Computed values

According to vdW-DF, Cd incorporated on the Mg sublattice (Cd_Mg) in trigonal MgRhGa (P31m) (substitution level 1/9) (remark: doubtful: it includes the strain energy of another functional's geometry) has a substitution energy of 0.65 eV.
According to DFT (r2SCAN), P substituting for As (site 3 of 4) in CoPdAs6 (C2/m) (1 in 24) has a substitution energy of -0.02 eV.
According to DFT (PBEsol), Li substituting for Si in β-Si3N4 (P63/m) (1 in 18) (remark: doubtful) has a substitution energy of 7.40 eV.
According to hybrid DFT (HSE06), Ga incorporated on the Si sublattice (Ga_Si) (8-fold site) in orthorhombic V3Ni4Si4 (Immm) (substitution level 1/12) (remark: doubtful: it includes the strain energy of another functional's geometry) has a substitution energy of -1.31 eV.
According to DFT (r2SCAN), Au incorporated on the Ag sublattice (Au_Ag) in cubic Ag3Sn (Pm-3m) (substitution level 1/24) has a substitution energy of -0.21 eV.
According to DFT (PBEsol), In substituting for Ge (site 2 of 7) in Y4Ge7 (P21) (1 in 28) has a substitution energy of 0.80 eV.
At the r²SCAN+rVV10 level, Co substituting for Ti in geikielite (MgTiO3) (R-3) (1 in 8) shows a substitution energy of 8.05 eV.
At the DFT (r2SCAN) level, Na incorporated on the Ge sublattice (Na_Ge) in tetragonal MnGaGe (P4/nmm) (substitution level 1/8) shows a substitution energy of 1.48 eV.
According to DFT (r2SCAN), Al incorporated on the Sn sublattice (Al_Sn) (site 3 of 6) in monoclinic Sn6Ge3Si5 (Cm) (substitution level 1/18) has a substitution energy of -0.09 eV.
At the DFT (PBEsol) level, N incorporated on the O sublattice (N_O) (6-fold site) in orthorhombic RbSr2BiO5 (Immm) (substitution level 1/20) shows a substitution energy of 5.06 eV.
According to DFT-LDA, Mg incorporated on the Ga sublattice (Mg_Ga) (site 2 of 3) in monoclinic In2Ga3P3As2 (Cm) (substitution level 1/9) (remark: doubtful: it includes the strain energy of another functional's geometry) has a substitution energy of 0.21 eV.
According to PET-OMat-S (machine-learned potential), Ga incorporated on the Pt sublattice (Ga_Pt) in tetragonal Fe3PtNi4 (I4/mmm) (substitution level 1/4) has a substitution energy of -0.03 eV.
According to rVV10, W incorporated on the Zr sublattice (W_Zr) in monoclinic ZrTi2NiSi4 (Pm) (substitution level 1/4) (remark: doubtful: it includes the strain energy of another functional's geometry) has a substitution energy of 1.59 eV.
According to r²SCAN+D4+SOC, Bi substituting for Cd (site 3 of 4) in Cd4Zn2Se3Te3 (P3m1) (1 in 12) (remark: doubtful: it includes the strain energy of another functional's geometry) has a substitution energy of 2.26 eV.
According to DFT (r2SCAN), Co incorporated on the Rh sublattice (Co_Rh) in hexagonal Mg3Rh2PdIn3 (P-62m) (substitution level 1/6) has a substitution energy of 1.67 eV.
At the DFT-LDA level, Ge substituting for Sb in Sn2Sb2Se5 (P-3m1) (1 in 8) (remark: doubtful: it includes the strain energy of another functional's geometry) shows a substitution energy of 0.05 eV.
At the MACE-MPA-0 (machine-learned potential) level, P substituting for Se in Y8BiTe4Se3 (R-3m) (1 in 6) shows a substitution energy of -0.17 eV.
According to hybrid DFT (HSE06), P substituting for Ge (site 1 of 3) in Si8C5Ge3 (Cm) (1 in 6) has a substitution energy of -0.81 eV.
According to DFT (PBEsol), Ti incorporated on the vanadium sublattice (Ti_V) (9-fold site) in tetragonal V3Al (P4/mmm) (substitution level 1/24) has a substitution energy of -0.15 eV.
According to DFT (r2SCAN), Hf incorporated on the La sublattice (Hf_La) in orthorhombic LaCuO3 (Ama2) (substitution level 1/6) (remark: doubtful: it includes the strain energy of another functional's geometry) has a substitution energy of -0.74 eV.
At the hybrid DFT (HSE06) level, Zr incorporated on the Ti sublattice (Zr_Ti) in rhombohedral NiCr2TiO6 (R3) (substitution level 1/4) shows a substitution energy of -0.37 eV.
At the DFT (r2SCAN) level, O substituting for N in eta-Ti3N2 (R-3m) (1 in 14) shows a substitution energy of -1.46 eV.
At the HSE06+D3(BJ) level, Sb incorporated on the Nb sublattice (Sb_Nb) in 2H-niobium(IV) sulfide (substitution level 1/8) (remark: doubtful: it includes the strain energy of another functional's geometry) shows a substitution energy of 4.56 eV.
At the DFT (r2SCAN) level, Se incorporated on the Te sublattice (Se_Te) in tetragonal Sc2SbTe (P4/mmm) (substitution level 1/8) shows a substitution energy of -0.95 eV.